Q: What does binary-encounter-Bethe (BEB) theory on Hartree-Fock orbitals with an ωB97M-V threshold give for gaseous Zr(OMe)4 (name: tetramethoxozirconium) (remark: not checked against measurements; Hartree-Fock's electronic state may differ from DFT's)?
A: The electron-impact ionization rate coefficient (Maxwellian electrons, kT = 2 eV) is 4.4e-16 m³/s, the electron-impact ionization rate coefficient (Maxwellian electrons, kT = 3 eV) is 3.6e-15 m³/s, the electron-impact ionization rate coefficient (Maxwellian electrons, kT = 5 eV) is 2.4e-14 m³/s and the electron-impact ionization rate coefficient (Maxwellian electrons, kT = 10 eV) is 1.3e-13 m³/s.

Task: estimate the binary-encounter-Bethe (BEB) theory on Hartree-Fock orbitals with an ωB97M-V threshold result for gaseous SnMe(SiH3) (name: methyl(silyl)tin) (remark: not checked against measurements).
Answer: electron-impact ionization rate coefficient (Maxwellian electrons, kT = 2 eV) 9.7e-16 m³/s, electron-impact ionization rate coefficient (Maxwellian electrons, kT = 3 eV) 5.5e-15 m³/s, electron-impact ionization rate coefficient (Maxwellian electrons, kT = 5 eV) 2.7e-14 m³/s and electron-impact ionization rate coefficient (Maxwellian electrons, kT = 10 eV) 1.1e-13 m³/s

Q: What does binary-encounter-Bethe (BEB) theory on Hartree-Fock orbitals with an ωB97M-V threshold give for gaseous Al(iBu) (name: isobutylaluminium) (remark: not checked against measurements)?
A: The electron-impact ionization rate coefficient (Maxwellian electrons, kT = 2 eV) is 1.2e-15 m³/s, the electron-impact ionization rate coefficient (Maxwellian electrons, kT = 3 eV) is 6.2e-15 m³/s, the electron-impact ionization rate coefficient (Maxwellian electrons, kT = 5 eV) is 2.9e-14 m³/s and the electron-impact ionization rate coefficient (Maxwellian electrons, kT = 10 eV) is 1.2e-13 m³/s.

Task: estimate the binary-encounter-Bethe (BEB) theory on Hartree-Fock orbitals with an ωB97M-V threshold result for gaseous NbF5(PH3) (name: pentafluoro(phosphine)niobium) (remark: not checked against measurements; Hartree-Fock's electronic state may differ from DFT's).
Answer: electron-impact ionization rate coefficient (Maxwellian electrons, kT = 2 eV) 5.1e-17 m³/s, electron-impact ionization rate coefficient (Maxwellian electrons, kT = 3 eV) 6.5e-16 m³/s, electron-impact ionization rate coefficient (Maxwellian electrons, kT = 5 eV) 6.6e-15 m³/s and electron-impact ionization rate coefficient (Maxwellian electrons, kT = 10 eV) 5e-14 m³/s

Task: estimate the binary-encounter-Bethe (BEB) theory on Hartree-Fock orbitals with an ωB97M-V threshold result for gaseous LaCl3(OMe2) (name: trichloro(dimethyl ether)lanthanum) (remark: not checked against measurements; Hartree-Fock's electronic state may differ from DFT's).
Answer: electron-impact ionization rate coefficient (Maxwellian electrons, kT = 2 eV) 4.6e-16 m³/s, electron-impact ionization rate coefficient (Maxwellian electrons, kT = 3 eV) 4.2e-15 m³/s, electron-impact ionization rate coefficient (Maxwellian electrons, kT = 5 eV) 2.8e-14 m³/s and electron-impact ionization rate coefficient (Maxwellian electrons, kT = 10 eV) 1.5e-13 m³/s

Q: What does binary-encounter-Bethe (BEB) theory on Hartree-Fock orbitals with an ωB97M-V threshold give for gaseous SnF3(NH2) (name: amidotrifluorotin) (remark: not checked against measurements)?
A: The electron-impact ionization rate coefficient (Maxwellian electrons, kT = 2 eV) is 4.3e-17 m³/s, the electron-impact ionization rate coefficient (Maxwellian electrons, kT = 3 eV) is 5e-16 m³/s, the electron-impact ionization rate coefficient (Maxwellian electrons, kT = 5 eV) is 4.7e-15 m³/s and the electron-impact ionization rate coefficient (Maxwellian electrons, kT = 10 eV) is 3.5e-14 m³/s.

Q: What does binary-encounter-Bethe (BEB) theory on Hartree-Fock orbitals with an ωB97M-V threshold give for gaseous RuO2I2 (name: diiododioxoruthenium) (remark: not checked against measurements; its ionization threshold is unsure; Hartree-Fock's electronic state may differ from DFT's)?
A: The electron-impact ionization rate coefficient (Maxwellian electrons, kT = 2 eV) is 5.1e-16 m³/s, the electron-impact ionization rate coefficient (Maxwellian electrons, kT = 3 eV) is 4e-15 m³/s, the electron-impact ionization rate coefficient (Maxwellian electrons, kT = 5 eV) is 2.4e-14 m³/s and the electron-impact ionization rate coefficient (Maxwellian electrons, kT = 10 eV) is 1.2e-13 m³/s.

Task: estimate the binary-encounter-Bethe (BEB) theory on Hartree-Fock orbitals with an ωB97M-V threshold result for gaseous SbOBr2 (name: dibromooxoantimony) (remark: not checked against measurements; its ionization threshold is unsure).
Answer: electron-impact ionization rate coefficient (Maxwellian electrons, kT = 2 eV) 3.2e-16 m³/s, electron-impact ionization rate coefficient (Maxwellian electrons, kT = 3 eV) 2.8e-15 m³/s, electron-impact ionization rate coefficient (Maxwellian electrons, kT = 5 eV) 1.9e-14 m³/s and electron-impact ionization rate coefficient (Maxwellian electrons, kT = 10 eV) 9.4e-14 m³/s

Task: estimate the binary-encounter-Bethe (BEB) theory on Hartree-Fock orbitals with an ωB97M-V threshold result for gaseous Ti(OEt) (name: ethoxotitanium) (remark: not checked against measurements; Hartree-Fock's electronic state may differ from DFT's; a ground state's spin is unsure).
Answer: electron-impact ionization rate coefficient (Maxwellian electrons, kT = 2 eV) 1.7e-15 m³/s, electron-impact ionization rate coefficient (Maxwellian electrons, kT = 3 eV) 7e-15 m³/s, electron-impact ionization rate coefficient (Maxwellian electrons, kT = 5 eV) 2.7e-14 m³/s and electron-impact ionization rate coefficient (Maxwellian electrons, kT = 10 eV) 1e-13 m³/s

Q: What does binary-encounter-Bethe (BEB) theory on Hartree-Fock orbitals with an ωB97M-V threshold give for gaseous BH2(SiH3) (name: (silyl)borane) (remark: not checked against measurements)?
A: The electron-impact ionization rate coefficient (Maxwellian electrons, kT = 2 eV) is 1.4e-16 m³/s, the electron-impact ionization rate coefficient (Maxwellian electrons, kT = 3 eV) is 1.4e-15 m³/s, the electron-impact ionization rate coefficient (Maxwellian electrons, kT = 5 eV) is 1e-14 m³/s and the electron-impact ionization rate coefficient (Maxwellian electrons, kT = 10 eV) is 5.4e-14 m³/s.

Task: estimate the binary-encounter-Bethe (BEB) theory on Hartree-Fock orbitals with an ωB97M-V threshold result for gaseous Zr(NEt2) (name: (diethylamido)zirconium) (remark: not checked against measurements; Hartree-Fock's electronic state may differ from DFT's; a ground state's spin is unsure).
Answer: electron-impact ionization rate coefficient (Maxwellian electrons, kT = 2 eV) 3.7e-15 m³/s, electron-impact ionization rate coefficient (Maxwellian electrons, kT = 3 eV) 1.4e-14 m³/s, electron-impact ionization rate coefficient (Maxwellian electrons, kT = 5 eV) 5.1e-14 m³/s and electron-impact ionization rate coefficient (Maxwellian electrons, kT = 10 eV) 1.8e-13 m³/s

Task: estimate the binary-encounter-Bethe (BEB) theory on Hartree-Fock orbitals with an ωB97M-V threshold result for gaseous BCl2(NSi2H6) (name: dichloro(disilylamino)borane) (remark: not checked against measurements).
Answer: electron-impact ionization rate coefficient (Maxwellian electrons, kT = 2 eV) 2.4e-16 m³/s, electron-impact ionization rate coefficient (Maxwellian electrons, kT = 3 eV) 2.5e-15 m³/s, electron-impact ionization rate coefficient (Maxwellian electrons, kT = 5 eV) 2e-14 m³/s and electron-impact ionization rate coefficient (Maxwellian electrons, kT = 10 eV) 1.1e-13 m³/s

Q: What does binary-encounter-Bethe (BEB) theory on Hartree-Fock orbitals with an ωB97M-V threshold give for gaseous Sn(SH)4 (name: tetrakis(sulfanyl)tin) (remark: not checked against measurements)?
A: The electron-impact ionization rate coefficient (Maxwellian electrons, kT = 2 eV) is 6e-16 m³/s, the electron-impact ionization rate coefficient (Maxwellian electrons, kT = 3 eV) is 4.9e-15 m³/s, the electron-impact ionization rate coefficient (Maxwellian electrons, kT = 5 eV) is 3.1e-14 m³/s and the electron-impact ionization rate coefficient (Maxwellian electrons, kT = 10 eV) is 1.5e-13 m³/s.

Q: What does binary-encounter-Bethe (BEB) theory on Hartree-Fock orbitals with an ωB97M-V threshold give for gaseous SbCl (name: antimony monochloride) (remark: not checked against measurements)?
A: The electron-impact ionization rate coefficient (Maxwellian electrons, kT = 2 eV) is 6e-16 m³/s, the electron-impact ionization rate coefficient (Maxwellian electrons, kT = 3 eV) is 3.6e-15 m³/s, the electron-impact ionization rate coefficient (Maxwellian electrons, kT = 5 eV) is 1.8e-14 m³/s and the electron-impact ionization rate coefficient (Maxwellian electrons, kT = 10 eV) is 7.5e-14 m³/s.

Task: estimate the binary-encounter-Bethe (BEB) theory on Hartree-Fock orbitals with an ωB97M-V threshold result for gaseous CuCl(CNMe) (name: chloro(methyl isocyanide)copper) (remark: not checked against measurements; its ionization threshold is unsure; Hartree-Fock's electronic state may differ from DFT's).
Answer: electron-impact ionization rate coefficient (Maxwellian electrons, kT = 2 eV) 4.6e-16 m³/s, electron-impact ionization rate coefficient (Maxwellian electrons, kT = 3 eV) 3e-15 m³/s, electron-impact ionization rate coefficient (Maxwellian electrons, kT = 5 eV) 1.7e-14 m³/s and electron-impact ionization rate coefficient (Maxwellian electrons, kT = 10 eV) 8e-14 m³/s

Task: estimate the binary-encounter-Bethe (BEB) theory on Hartree-Fock orbitals with an ωB97M-V threshold result for gaseous SiH(OSiH3) (name: hydrido(siloxo)silicon) (remark: not checked against measurements).
Answer: electron-impact ionization rate coefficient (Maxwellian electrons, kT = 2 eV) 3.8e-16 m³/s, electron-impact ionization rate coefficient (Maxwellian electrons, kT = 3 eV) 2.6e-15 m³/s, electron-impact ionization rate coefficient (Maxwellian electrons, kT = 5 eV) 1.5e-14 m³/s and electron-impact ionization rate coefficient (Maxwellian electrons, kT = 10 eV) 6.9e-14 m³/s

Q: What does binary-encounter-Bethe (BEB) theory on Hartree-Fock orbitals with an ωB97M-V threshold give for gaseous SiBr(NMe2) (name: bromo(dimethylamido)silicon) (remark: not checked against measurements)?
A: The electron-impact ionization rate coefficient (Maxwellian electrons, kT = 2 eV) is 5.5e-16 m³/s, the electron-impact ionization rate coefficient (Maxwellian electrons, kT = 3 eV) is 4e-15 m³/s, the electron-impact ionization rate coefficient (Maxwellian electrons, kT = 5 eV) is 2.3e-14 m³/s and the electron-impact ionization rate coefficient (Maxwellian electrons, kT = 10 eV) is 1.1e-13 m³/s.

Q: What does binary-encounter-Bethe (BEB) theory on Hartree-Fock orbitals with an ωB97M-V threshold give for gaseous CHFBr (name: bromofluoromethyl radical) (remark: not checked against measurements)?
A: The electron-impact ionization rate coefficient (Maxwellian electrons, kT = 2 eV) is 1.8e-16 m³/s, the electron-impact ionization rate coefficient (Maxwellian electrons, kT = 3 eV) is 1.4e-15 m³/s, the electron-impact ionization rate coefficient (Maxwellian electrons, kT = 5 eV) is 8.8e-15 m³/s and the electron-impact ionization rate coefficient (Maxwellian electrons, kT = 10 eV) is 4.5e-14 m³/s.

Task: estimate the binary-encounter-Bethe (BEB) theory on Hartree-Fock orbitals with an ωB97M-V threshold result for gaseous TeMeBr (name: bromo(methyl)tellurium) (remark: not checked against measurements).
Answer: electron-impact ionization rate coefficient (Maxwellian electrons, kT = 2 eV) 7.6e-16 m³/s, electron-impact ionization rate coefficient (Maxwellian electrons, kT = 3 eV) 4.7e-15 m³/s, electron-impact ionization rate coefficient (Maxwellian electrons, kT = 5 eV) 2.5e-14 m³/s and electron-impact ionization rate coefficient (Maxwellian electrons, kT = 10 eV) 1.1e-13 m³/s

Q: What does binary-encounter-Bethe (BEB) theory on Hartree-Fock orbitals with an ωB97M-V threshold give for gaseous PtCp(OH) (name: (cyclopentadienyl)(hydroxo)platinum) (remark: not checked against measurements; Hartree-Fock's electronic state may differ from DFT's)?
A: The electron-impact ionization rate coefficient (Maxwellian electrons, kT = 2 eV) is 6.2e-16 m³/s, the electron-impact ionization rate coefficient (Maxwellian electrons, kT = 3 eV) is 4.2e-15 m³/s, the electron-impact ionization rate coefficient (Maxwellian electrons, kT = 5 eV) is 2.5e-14 m³/s and the electron-impact ionization rate coefficient (Maxwellian electrons, kT = 10 eV) is 1.2e-13 m³/s.

Task: estimate the binary-encounter-Bethe (BEB) theory on Hartree-Fock orbitals with an ωB97M-V threshold result for gaseous C2F5 (name: pentafluoroethyl radical) (remark: not checked against measurements).
Answer: electron-impact ionization rate coefficient (Maxwellian electrons, kT = 2 eV) 2.8e-17 m³/s, electron-impact ionization rate coefficient (Maxwellian electrons, kT = 3 eV) 2.8e-16 m³/s, electron-impact ionization rate coefficient (Maxwellian electrons, kT = 5 eV) 2.7e-15 m³/s and electron-impact ionization rate coefficient (Maxwellian electrons, kT = 10 eV) 2.4e-14 m³/s

Q: What does binary-encounter-Bethe (BEB) theory on Hartree-Fock orbitals with an ωB97M-V threshold give for gaseous SiEt2Cl2 (name: dichlorodiethylsilane) (remark: not checked against measurements)?
A: The electron-impact ionization rate coefficient (Maxwellian electrons, kT = 2 eV) is 2.7e-16 m³/s, the electron-impact ionization rate coefficient (Maxwellian electrons, kT = 3 eV) is 2.8e-15 m³/s, the electron-impact ionization rate coefficient (Maxwellian electrons, kT = 5 eV) is 2.2e-14 m³/s and the electron-impact ionization rate coefficient (Maxwellian electrons, kT = 10 eV) is 1.3e-13 m³/s.

Q: What does binary-encounter-Bethe (BEB) theory on Hartree-Fock orbitals with an ωB97M-V threshold give for gaseous CrCl4 (name: chromium tetrachloride) (remark: not checked against measurements; its ionization threshold is unsure; Hartree-Fock's electronic state may differ from DFT's)?
A: The electron-impact ionization rate coefficient (Maxwellian electrons, kT = 2 eV) is 2.9e-16 m³/s, the electron-impact ionization rate coefficient (Maxwellian electrons, kT = 3 eV) is 2.7e-15 m³/s, the electron-impact ionization rate coefficient (Maxwellian electrons, kT = 5 eV) is 1.9e-14 m³/s and the electron-impact ionization rate coefficient (Maxwellian electrons, kT = 10 eV) is 1e-13 m³/s.

Task: estimate the binary-encounter-Bethe (BEB) theory on Hartree-Fock orbitals with an ωB97M-V threshold result for gaseous MoF2 (name: molybdenum difluoride) (remark: not checked against measurements; Hartree-Fock's electronic state may differ from DFT's).
Answer: electron-impact ionization rate coefficient (Maxwellian electrons, kT = 2 eV) 1.6e-16 m³/s, electron-impact ionization rate coefficient (Maxwellian electrons, kT = 3 eV) 1.1e-15 m³/s, electron-impact ionization rate coefficient (Maxwellian electrons, kT = 5 eV) 7e-15 m³/s and electron-impact ionization rate coefficient (Maxwellian electrons, kT = 10 eV) 3.8e-14 m³/s